Calculated properties

manganese aluminum oxide spinel by HSE06+BSE (remark: not the ground state) → n(589 nm) with excitonic effects 1.784 [experiment: refractive index 1.848 (spinel, at 589 nm)]